Computed values

B3AsPSb (Cm) was studied in DFT-PBEsol, where its volume per atom equals 14 Å³/atom.